Simulation summary

* RhGa2Al6 (space group P-62m): PBEsol+DMFT maximum dynamically screened moment of a d shell in the paramagnetic state 0.035 μ_B, largest equal-time local magnetic moment of any d shell 1.079 μ_B, QP mass enhancement 1.006
* TiTaCo3Cu (space group R3m, #160): DFT-LDA electronic density of states near the Fermi level (within about 0.2 eV) 1.268 states/eV per atom